{"formula": "LiVF6", "sg": "C2/m", "case": "+1.2% uniaxial strain along [001]", "xc": "GGA-PBEsol", "static k value": 8.1}
{"formula": "MgGeN2", "sg": "I-42d", "xc": "GGA-PBEsol", "static k value": 9.3}
{"formula": "MgRb2CsBr5", "sg": "Immm", "xc": "r2SCAN+D3(BJ)-ATM", "static k value": 6.2}
{"formula": "Y4Sr2BaO9", "sg": "R3", "xc": "GGA-PBEsol", "static k value": 17.6}
{"formula": "SiO2", "sg": "I-42d", "xc": "r²SCAN", "static k value": 3.8, "measured": "SiO2 (amorphous, vitreous silica): static permittivity 3.8 (293 K)"}
{"formula": "TiGeSi2O8", "sg": "Immm", "case": "(001) plane strained biaxially by +1.6%, remaining dimensions unchanged", "xc": "GGA-PBEsol", "static k value": 24.7}
{"formula": "Zn2BeMgS4", "sg": "R3m", "xc": "GGA-PBEsol", "static k value": 8.4}
{"formula": "TiCs2F6", "sg": "P-3m1", "xc": "r²SCAN", "static k value": 7.1}
{"formula": "SrSiAs2", "sg": "I-42d", "xc": "r2SCAN+D3(BJ)", "remark": "doubtful", "static k value": 16.4}
{"formula": "InGa5N6", "sg": "P3m1", "xc": "r²SCAN", "remark": "doubtful", "static k value": 10.8}
{"formula": "CsIS3", "sg": "R3m", "xc": "r²SCAN", "remark": "doubtful", "static k value": 8.6}
{"formula": "Fr2PdH6", "sg": "Fm-3m", "case": "at 3 GPa", "xc": "r²SCAN", "static k value": 5.1}
{"formula": "Y3LaBa3O9", "sg": "R3", "xc": "r²SCAN", "static k value": 19.4}
{"formula": "Rb2SF4Cl2", "sg": "I4/m", "xc": "GGA-PBEsol", "static k value": 11.4}
{"formula": "Zn2CdBe2Te5", "sg": "I-4m2", "xc": "r²SCAN", "static k value": 9.8}
{"formula": "SnThLi2Se4", "sg": "P2/m", "case": "biaxial ε_∥ = -3%, (001) plane", "xc": "GGA-PBEsol", "remark": "doubtful", "static k value": 31.0}
{"formula": "ordered MgGe0.5Si0.5N2", "sg": "I-4", "xc": "GGA-PBEsol", "static k value": 9.2}
{"formula": "Ba2AlTaO6", "sg": "Fm-3m", "case": "at 4 GPa", "xc": "r²SCAN", "static k value": 21.3}
{"formula": "cubic perovskite ZrBaO3", "xc": "LDA", "static k value": 69.7, "measured": "static permittivity 40 (ceramic, at 7 GHz)"}
{"formula": "ThNa2As2", "sg": "P-3m1", "xc": "GGA-PBEsol", "static k value": 21.7}
{"formula": "Ca2SrSe3", "sg": "Immm", "xc": "GGA-PBEsol", "static k value": 12.2}
{"formula": "Cd2SiS4", "sg": "I-42m", "case": "ε_[100] = +1%, uniaxial", "xc": "r²SCAN", "static k value": 8.7}
{"formula": "BeRbK3As2", "sg": "R3m", "xc": "r²SCAN", "static k value": 7.9}
{"formula": "Mo2AgLaO8", "sg": "I-4", "case": "biaxial ε_∥ = +3%, (001) plane", "xc": "r²SCAN", "static k value": 14.5}
{"formula": "AlMgSiN3", "sg": "P21", "xc": "GGA-PBEsol", "static k value": 9.0}
{"formula": "IrCsO2", "sg": "R-3m", "xc": "GGA-PBEsol", "static k value": 12.5}
{"formula": "GaInS2Te", "sg": "Cc", "xc": "r²SCAN", "static k value": 8.5}
{"formula": "zinc-blende MgTe", "case": "[001]–[110] shear strain: +4.5%", "xc": "r²SCAN", "static k value": 7.3, "measured": "unstrained MgTe (β, wurtzite, P63mc): static permittivity 6.1"}
{"formula": "Sr3Ti2SnO9", "sg": "P-3m1", "case": "-2.4% uniaxial strain along [11-20]", "xc": "GGA-PBEsol", "static k value": 129.7}
{"formula": "Sr2SF2", "sg": "I4/mmm", "xc": "r²SCAN", "static k value": 12.4}
{"formula": "LaMoN3", "sg": "Pmc21", "xc": "r²SCAN", "static k value": 131.2}
{"formula": "CsSc2F7", "sg": "Cmmm", "xc": "GGA-PBEsol", "static k value": 10.0}